DFT results

Crystal, Symmetry, System, Theory, Remark, Quadrupole coupling eQVzz/h of ⁷⁵As [MHz], Net spin on the atom (in its Voronoi cell) [electrons]
zinc-blende GaAs, F-43m, "interstitial H, charge 0, spin 1/2, about C3v symmetry, nucleus: As with 4 Ga at 2.44 to 2.45 Å, 8.54 Å from the atom with the most spin, mean of 3 alike", PBEsol on HSE06 geometries, this charge is never the stable one, -7.12, 0.011